First-principles data

When ScAlCO (space group #186) (-0.8% strain applied along the [1-100] axis) is calculated with DFT-r2SCAN (remark: without LO-TO splitting), the maximum zone-center phonon frequency (no LO-TO splitting) is 836 cm-1.